GGA-PBEsol gives In7PAs6 in R3m (at 4 GPa) (remark: without LO-TO splitting) a top optical phonon of 332 cm⁻¹. HSE predicts that orthorhombic TaNb5AsP5 in Imm2 (remark: doubtful: it includes the strain energy of another functional's geometry) has an energy of formation of -1.11 eV per atom. r²SCAN predicts that SrHg3Ga in I4mm (+1.5% uniaxial strain along [100], other dimensions held) (remark: without LO-TO splitting) has a top optical phonon of 167 cm⁻¹. GGA-PBEsol predicts that rhombohedral sodium strontium rubidium chloride NaSr2RbCl6 in R3 has an energy of formation of -2.28 eV per atom. GGA-PBEsol gives cubic sodium silver hafnium sulfide NaAg3HfS4 in P-43m a mean electronic relative permittivity of 5.263, a long-wavelength refractive index (mean over directions) of 2.294 and a birefringence (extraordinary less ordinary index) of 0.000. r²SCAN gives orthorhombic strontium fluoride SrF2 in Pnnm a calculated smallest direct gap of 7.065 eV. GW (G0W0 from r2SCAN) gives orthorhombic BAl2N3 in Cmc21 a calculated smallest direct gap of 6.537 eV. CHGNet 0.3.0 (machine-learned potential) gives tetragonal Mg-Sc-Sn compound Mg2ScSn in P4/mmm ((001) plane strained biaxially by +1.2%) (remark: without LO-TO splitting) a top optical phonon of 143 cm⁻¹. PBE0-1/3 predicts that triclinic AsPO2F6 in P-1 (at 2 gigapascals) has a calculated smallest direct gap of 9.051 eV. GGA-PBEsol predicts that hexagonal Ag-Cu-Al compound AgCu2Al in P-6m2 has a volume of 13.7 Å³ per atom. PET-OMat-S (machine-learned potential) predicts that Mn2FeIn in F-43m (remark: not the ground state) has an energy of formation of 0.26 eV per atom. r²SCAN gives TaSn in P6/mmm a resistivity from phonons at 300 K (in the basal plane) of 25.61 μΩ cm, a resistivity from phonons at 300 K (along c) of 87.21 μΩ cm, an electron-phonon coupling constant λ of 0.322 and an electrons' mean free path at 300 K of 6.682 nm. BLYP+D4+SOC gives FrLi3S2 in P-3m1 a mean electron mass of 0.40 electron masses. WC gives tetragonal Ta-In compound Ta3In in P4/mmm a density of states within about 0.2 eV of the Fermi level of 0.566 states/eV per atom and a mean Fermi velocity of 3.571 10⁵ m/s. MACE-MPA-0 (machine-learned potential) predicts that cubic iridium platinum silicide IrPt3Si8 in Pm-3m (remark: without LO-TO splitting) has a top optical phonon of 354 cm⁻¹. BEEF-vdW predicts that tetragonal V-Au compound VAu4 in I4/m (remark: not the ground state) has an energy of formation of 0.03 eV per atom.